DFT results

Crystal	Space group	Case	observed	Functional	Remark	E$_{vac}$ − E$_{CBM}$ [eV]
LuH$_{2}$O$_{2}$Cl (010)	P2$_{1}$/m, no. 11	5.2 Å film	-	HSE06	-	2.52
GaAlAsSb (010)	Pmm2, no. 25	14.6 Å film	-	HSE06	-	4.05
SrGeSe3	C2/m	(001) surface, 18.8 Å film	-	LDA	-	3.98
NiO2	P63mc	sheet, 4 layers	-	optPBE-vdW	-	7.39
InAlAsSb (100)	Pmn2$_{1}$, no. 31	15.1 Å film	-	HSE06	-	3.72
SrBiO$_{2}$Br (010)	P2$_{1}$/m, no. 11	8.5 Å film	-	r²SCAN	-	2.29
Ga3NPSb	Cm	(010) surface, 5.6 Å film	-	r²SCAN	-	4.44
magnesium orthogermanate (Mg$_{2}$GeO$_{4}$)	Pbam, no. 55	(010) surface plane, 9.0 Å film	-	PBEsol	-	3.30
BaSrCdAs2	Cmc21	(100) surface, 9.0 Å film	-	PBEsol+D3(BJ)	-	2.60
Li$_{2}$HgSiSe$_{4}$ (100)	I-42m, no. 121	8.6 Å film	-	PBEsol	-	4.26
Mg$_{2}$HfO$_{4}$ (110)	C2/m, no. 12	12.6 Å film	-	LDA	-	2.80
chalcopyrite GaAlAs$_{2}$ (110)	-	18.0 Å film	-	WC	-	4.25
ZrVS$_{4}$ (010)	Pc, no. 7	6.0 Å film	-	PBEsol	-	5.35
BiGaTeO$_{6}$ (11-20)	P312, no. 149	7.8 Å film	-	HSEsol+SOC	-	4.58
HgIn$_{4}$P$_{4}$S (11-20)	R3m, no. 160	6.2 Å film	-	N12-SX	-	4.13
Al$_{2}$BAs$_{3}$ (100)	I-4m2, no. 119	7.5 Å film	-	r²SCAN	-	4.54
MgHg$_{4}$SeTe$_{4}$ (100)	Imm2, no. 44	9.1 Å film	-	AM05	-	4.07
MgCuInTe$_{3}$ (010)	Cm, no. 8	6.6 Å film	-	PBEsol	-	4.19
HfVSnS$_{6}$	Cm, no. 8	2D sheet, 1 layer	-	HSEsol	-	5.83
orthorhombic-I hafnium oxide (010)	-	15.0 Å film	HfO2 (phase not stated): electron affinity 2.5 eV	r²SCAN	-	3.06
BaScAuS$_{3}$ (110)	Cmcm, no. 63	7.6 Å film	-	r²SCAN	-	3.17
CsAuF6	R-3	(11-20) surface, 4.0 Å film	-	HISS	-	5.77
RbAgInCl6	C2	(100) surface, 13.8 Å film	-	PBEsol	-	6.20
Hf$_{2}$ZrS$_{4}$Se$_{2}$	C2, no. 5	2D sheet, 3 layers	-	MGGAC	-	5.31
magnesium hafnate (MgHfO$_{3}$)	R-3, no. 148	(10-11) surface plane, 17.5 Å film	-	r2SCAN+D3(BJ)	-	2.18
InNiO3	R3c	(11-20) surface, 5.2 Å film	-	HISS	-	5.91
MgFeF$_{4}$ (001)	C2/c, no. 15	3.6 Å film	-	r²SCAN	-	4.05
NbGaF$_{6}$	-	(001)-oriented slab, about 13 Å thick (on the ordered crystal's own axes)	-	HSE06	-	4.11
MnBiSe2Br	Pnma	(001) surface, 12.7 Å film	-	HSE06	not the ground state	3.82
Fr$_{5}$HF$_{4}$ (001)	I4/m, no. 87	9.2 Å film	-	PBEsol	-	0.77
MgZn$_{2}$N$_{2}$ (11-20)	P-3m1, no. 164	6.6 Å film	-	HSE06	-	3.25
Bi$_{2}$Sb$_{2}$Te$_{3}$Se$_{3}$	-	2D sheet	-	PBEsol	-	4.86